Simulation summary

Compound, Case, Method, Remark, "Stable defect charge at E_F − E_V = 0, with E_V that of a-InGaZn4O7 [e]", Most stable charge state when E_F lies at the CBM of a-InGaZn4O7 [e]
N_O + H near the interface of amorphous Al2O3 on amorphous InGaZn4O7, distance from interface 1 into the amorphous InGaZn4O7: 6.4 Å, HISS, one site in one model; shallow levels aren't counted; includes a wider rearrangement of the stack; its depth differs with its charge, 4, 0.00
"near-interface O vacancy with added NH, for a-HfO2 on a-InGaZn4O7", distance from interface 1 into the amorphous HfO2: 0.2 Å, DFT-HSE06, one site in one model; shallow levels aren't counted; the passivant doesn't stay bonded at the defect; includes a wider rearrangement of the stack, 4, 0.00